According to r2SCAN, Zr2Ga (space group P63/mmc) has an rms group velocity of electrons at the Fermi energy of 3.75 10⁵ m/s.